Calculated properties

| Compound | Space group | Method | Mean atomic volume [A^3/atom] |
|---|---|---|---|
| BaY2WTe6 | P-1 | r2SCAN meta-GGA | 36.7 |